{"formula": "amorphous InGaZnO4 of low density (4.75 g/cm³)", "case": "H atom (of a hydroxyl; nearest O at 0.977 and 2.00 Å; its O has In at 2.24 Å (which has 6 O), In at 2.25 Å (6 O), In at 2.25 Å (5 O)) at interstitial H (charge +1; as a hydroxyl; nearest metals In at 2.8 Å, In at 2.8 Å, Ga at 2.8 Å, In at 2.9 Å and Ga at 2.9 Å)", "xc": "HSE06 on r2SCAN geometries", "remark": "such values missed their lab check, which had only other elements; a learned potential made the glass", "²H quadrupolar coupling constant (C_Q) [MHz]": 0.262, "electric-field-gradient (EFG) asymmetry η": 0.03}